At the SCAN level, trigonal V2Ta (space group P-3m1, #164) shows a N(E) within ~0.2 eV of EF of 1.580 states/eV per atom and a ⟨vF⟩ of 2.910 10⁵ m/s.

According to DFT (r2SCAN), HfGaGe (space group Imma) has a N(E) within ~0.2 eV of EF of 0.497 states/eV per atom, an isotropically averaged Drude plasma energy of 4.719 eV and a bulk resistivity × MFP, directional mean of 13.01 10⁻¹⁶ Ω m².